Simulation summary

Compound, Space group, Functional, Result
silver bifluoride, I4/mcm, HSE06, calculated energy band gap 3.46 eV
ordered TiGe0.5Si1.5, Amm2, r²SCAN, bulk modulus 130 GPa